| compound | symmetry | theory | ΔEf [eV per atom] |
|---|---|---|---|
| lithium lanthanum silver antimonide LiLaAg2Sb2 | P-3m1 | GGA-PBE | -0.64 |
| gold oxide AuO | P2_1/c | r²SCAN | -0.11 |
| lithium calcium rhodium chloride LiCaRhCl6 | R3 | r²SCAN | -1.74 |
| intermetallic Mn3Pt4 | I4/mmm | GGA-PBE | -0.42 |